Simulation summary

r²SCAN gives cubic perovskite RuBaO₃ (Pm3̄m) (lattice parameters set to SrRuO₃ values) a computed band gap of 0.0 eV.

r2SCAN+rVV10 predicts that cubic AlCu (Pm3̄m) has a computed band gap of 0.0 eV. Experimentally, AlCu (body-centered orthorhombic) has a band gap of 0 eV (metallic, no gap).

GLLB-SC gives an ultrathin sheet of MoSe₂ (both in-plane lattice constants changed by +2%) a computed band gap of 1.9 eV.

LAK gives triclinic SrGe₂O₅ (P1̄) a computed band gap of 3.4 eV.